Simulation summary

We ran r2SCAN+rVV10 on Rb2Hg2ThI6 (space group C2/m) and found that its volume is 46 Å³/atom.

When Zr6FeZn2 (space group P-62m) is calculated with DFT-r2SCAN, the volume is 20 Å³/atom.